We ran DFT-HSE06 on a neutral Li-on-Ti antisite in LiTiNO (Pmmn) (32-atom cell, from the pure elements) (remark: doubtful: it includes the strain energy of another functional's geometry) and found that its defect formation energy is 9.19 eV.